We ran rev-vdW-DF2 on the CCHCHCCHC/Co(0001) adsorption system and found that its shortest bond from adsorbate C to surface Co is 1.82 Å, its longest C-C bond length within the adsorbate is 1.45 Å and its longest C-H bond length within the adsorbate is 1.10 Å.